{"formula": "ordered La3PTe1.5Se0.5", "sg": "C2/m", "xc": "r2SCAN+rVV10", "computed band-gap energy (incl. SOC) [eV]": 0.00}
{"formula": "SnCrNi2O6", "sg": "R3", "xc": "r2SCAN+U", "⟨q_Bader⟩(Ni) [e]": 1.37, "⟨q_Bader⟩(Cr) [e]": 1.96, "⟨q_Bader⟩(Sn) [e]": 2.55, "⟨q_Bader⟩(O) [e]": -1.21}
{"formula": "In2Zn2CsF7", "sg": "R32", "xc": "r2SCAN meta-GGA", "ΔHf [eV/atom]": -2.36}
{"formula": "KCrF3", "sg": "C2/m", "xc": "r2SCAN+U", "modulus of rigidity [GPa]": 19.8, "E [GPa]": 53.1, "Poisson's ratio ν": 0.34, "mass density [g/cm3]": 3.38, "bulk modulus of elasticity [GPa]": 54.6, "universal anisotropy index A^U": 0.83}
{"formula": "AsSe2", "sg": "C2/m", "xc": "r2SCAN+rVV10", "conduction-band effective mass along b [mₑ]": 0.17, "electron effective mass me* at 7° from a [mₑ]": 0.25, "electron effective mass at 7° from the normal to the ab plane [mₑ]": 0.80}
{"formula": "sodium gallate", "sg": "R-3m", "xc": "r2SCAN meta-GGA", "convex hull distance ΔE_hull [meV/atom]": 16, "cohesive energy (E_coh) [eV/atom]": 4.44, "mass density [g/cm3]": 5.08, "observed": "NaGaO2 (β-NaFeO2 type, Pna21): density = 3.91 g/cm³"}
{"formula": "Pt2Pd7Ca2Sr", "sg": "R-3m", "xc": "r2SCAN meta-GGA", "bulk modulus K [GPa]": 119}
{"formula": "Y2NS", "sg": "R3m", "xc": "r2SCAN meta-GGA", "nitrogen electric field gradient (Vzz) [×10²¹ V/m²]": -0.09, "EFG asymmetry (N)": 0.00, "abs(CQ) for N [MHz]": 0.047, "highest pure quadrupole resonance frequency of nitrogen [MHz]": 0.035, "sulfur electric field gradient (Vzz) [×10²¹ V/m²]": 2.02, "EFG asymmetry (S)": 0.00}
{"formula": "MnY3S6", "sg": "Cmc21", "xc": "r2SCAN meta-GGA", "ratio of bulk to shear moduli (K/G)": 2.88, "longitudinal sound velocity [km s⁻¹]": 5.16, "transverse acoustic velocity [km s⁻¹]": 2.51, "mean sound velocity vm [km s⁻¹]": 2.82, "Debye temperature [K]": 296, "κ_min [W m-1 K-1]": 0.70}
{"formula": "Y3Ni7As4", "sg": "C2/m", "xc": "r2SCAN meta-GGA", "ΔHf [eV/atom]": -0.77}
{"formula": "AlCdGd3S7", "sg": "P63", "xc": "r2SCAN meta-GGA", "Gd 5d orbital occupancy per atom": 1.7, "Gd 4f orbital occupancy per atom": 7.1, "mean energy of the filled gadolinium 4f states measured from the valence band edge [eV]": -4.46, "Cd 4d orbital occupancy per atom": 10, "mean energy of the filled cadmium 4d states measured from the valence band edge [eV]": -7.94, "Al 3p orbital occupancy per atom": 1.6}
{"formula": "Sr3Mg4Ag4", "sg": "Immm", "xc": "r2SCAN meta-GGA", "volume-normalized absorption cross section of a small nanosphere in water (400–700 nm) [μm²/μm³]": 28, "volume-normalized absorption cross section of a small nanosphere in water (700–1350 nm) [μm²/μm³]": 3.2}
{"formula": "Ba6PS2I3", "sg": "C2/m", "xc": "r2SCAN+rVV10", "modulus of rigidity [GPa]": 17.6, "E [GPa]": 45.1, "Poisson's ratio ν": 0.28, "mass density [g/cm3]": 4.80, "bulk modulus of elasticity [GPa]": 33.9, "universal anisotropy index A^U": 2.3}
{"formula": "MgCu2Rb3Cl9", "sg": "P-3m1", "xc": "r2SCAN meta-GGA", "electron effective mass mn* (density of states) [mₑ]": 1.6, "effective density of states in the conduction band at room temperature [cm^-3]": 4.9e+19, "energy offset of the next same-spin conduction band [eV]": 0.00, "effective hole mass [mₑ]": 1.6, "valence-band density-of-states effective mass [mₑ]": 2.2, "NV (300 K) [cm^-3]": 8.4e+19}
{"formula": "La6SbSe3S2", "sg": "C2/m", "xc": "r2SCAN+rVV10", "R(450 nm) [%]": 22, "R(550 nm) [%]": 20, "R(633 nm) [%]": 15, "R(650 nm) [%]": 16}
{"formula": "CsTl2Bi", "sg": "Pmmn", "xc": "r2SCAN+rVV10", "mean atoms-in-molecules (AIM) basin volume for Cs [Å3]": 40.1, "mean atoms-in-molecules (AIM) basin volume for Tl [Å3]": 36.1, "mean atoms-in-molecules (AIM) basin volume for Bi [Å3]": 44.0}
{"formula": "Al3Ni2La5", "sg": "Cmcm", "xc": "r2SCAN meta-GGA", "nickel electric field gradient (Vzz) [×10²¹ V/m²]": 7.79, "EFG asymmetry (Ni)": 0.11, "abs(CQ) for Ni [MHz]": 30.5, "highest pure quadrupole resonance frequency of nickel [MHz]": 15.3}
{"formula": "AmFr2O4", "sg": "I4/mmm", "xc": "r2SCAN meta-GGA", "electron mass m* in the basal (ab) plane [mₑ]": 2.8}
{"formula": "C12H8FN2O2V", "sg": "P-1", "xc": "r2SCAN + spin-orbit coupling", "magnitude of the valence-band spin splitting [meV]": 0.00, "coefficient α of the SOC-induced valence-band spin splitting [eV Å]": 0.00, "spin-orbit-induced spin splitting in the conduction band [meV]": 0.00, "spin-splitting coefficient αCB [eV Å]": 0.00}
{"formula": "Au6ZrMg5", "sg": "Immm", "xc": "r2SCAN meta-GGA", "NN Mg–Au separation [Å]": 2.84, "NN Zr–Au separation [Å]": 2.86}
{"formula": "fluorophenol", "sg": "P21", "xc": "r2SCAN+rVV10 shifted to the HSE06 gap", "photon energy hν at the 1 per micron onset of direct absorption [eV]": 4.98, "computed offset of the absorption onset above the band gap [eV]": 0.04, "photon energy hν at the 10 per micron onset of direct absorption [eV]": 5.02, "direct contribution to the absorption coefficient at 589 nm [per μm]": 0.00, "ideal solar conversion efficiency of a 0.5 micron thick PV cell without phonon-assisted absorption [%]": 0.0}
{"formula": "K2TaF7", "sg": "Pnma", "xc": "r2SCAN meta-GGA", "CBM effective mass [mₑ]": 20.00}
{"formula": "Rb2KGdI6", "sg": "C2", "xc": "r2SCAN+rVV10", "electron effective mass mn* (density of states) [mₑ]": 25, "effective density of states in the conduction band at room temperature [cm^-3]": 3.2e+21, "energy offset of the next same-spin conduction band [eV]": 0.04, "energy of the opposite-spin conduction band minimum above the CBM [eV]": 0.89, "effective hole mass [mₑ]": 1.9, "valence-band density-of-states effective mass [mₑ]": 1.5}
{"formula": "ordered K1.5Na0.5BeF4", "sg": "P-3m1", "xc": "HSE06 hybrid DFT", "computed electronic band gap [eV]": 9.27}
{"formula": "Sr3In2Al2", "sg": "Immm", "xc": "r2SCAN meta-GGA", "ΔHf [eV/atom]": -0.42}
{"formula": "RhCdLa2O6", "sg": "P21/c", "xc": "HSE06 hybrid DFT", "computed electronic band gap [eV]": 1.47}
{"formula": "RuCoScSi", "sg": "F-43m", "xc": "r2SCAN meta-GGA", "fraction of incident sunlight absorbed by an opaque specimen [%]": 49, "visible light transmittance of a 10 nm film [%]": 31, "interband ε2 averaged over 800–2500 nm": 27}
{"formula": "Pd6CrV2", "sg": "Fmmm", "xc": "r2SCAN meta-GGA", "computed electronic band gap [eV]": 0.00}
{"formula": "Na2UO4", "sg": "Cmmm", "xc": "r2SCAN meta-GGA", "U 6d orbital occupancy per atom": 1.7, "mean energy of the filled uranium 6d states measured from the valence band edge [eV]": -3.18, "U 5f orbital occupancy per atom": 2.5, "mean energy of the filled uranium 5f states measured from the valence band edge [eV]": -1.73, "O 2p orbital occupancy per atom": 4.7, "mean energy of the filled oxygen 2p states measured from the valence band edge [eV]": -2.05}
{"formula": "SnZr6Sb2", "sg": "P-62m", "xc": "r2SCAN meta-GGA", "real dielectric function ε1(633 nm)": -10, "ε2 at 633 nm": 20}
{"formula": "manganese disulfide", "sg": "Pnnm", "xc": "r2SCAN meta-GGA", "⟨q_Bader⟩(Mn) [e]": 1.31, "⟨q_Bader⟩(S) [e]": -0.66}
{"formula": "SrCaRu2Ge2", "sg": "P4mm", "xc": "r2SCAN meta-GGA", "ΔHf [eV/atom]": -0.56}